First-principles data

[HSE] cubic LuOH in F4̄3m, no. 216: electron band mass = 0.56 m_e
[MS2] rhombohedral SbGaBr₆ in R3̄, no. 148: electron band mass = 0.96 m_e
[PET-OMAD-S (machine-learned potential)] AuBiTe in C2/c (remark: doubtful: it relaxed to a cell whose proportions differ from the given one's by over 8%): ΔEf = -0.1 eV/atom
[GGA-PBEsol] cubic Hf-Nb-Rh compound Hf₃NbRh₁₂ in Im3̄m, no. 229, P = 4 GPa: near-Fermi-level density of states (DOS, window half-width ≈ 0.4 eV) = 0.804 states/eV per atom
[r2SCAN+D3(BJ)] monoclinic Sn₂PtS₆ (tin platinum sulfide) in C2/m, no. 12, P = 6 GPa: a-axis length = 14.50 Å, lattice constant b = 3.566 Å, c lattice constant = 6.859 Å, crystallographic density Dx = 5.924 g/cm3, mean nearest-neighbour (NN) spacing = 2.434 Å, ⟨dNN⟩ (Sn site, 6-fold coordination) = 2.526 Å
[r2SCAN+D3(BJ)] cubic ordered CdS₀.₂₅Te₀.₇₅ in P4̄3m, no. 215: cell volume per atom = 32 Å³ per atom
[r2SCAN+rVV10] tetragonal FeGeO₂ in P4/nmm, no. 129, in the SnGeO₂ lattice: maximum local spin moment = 3.644 μ_B
[r²SCAN] monoclinic gadolinium orthoniobate in C2/c, no. 15, -2% strain applied along the [010] axis: cell volume per atom = 13 Å³ per atom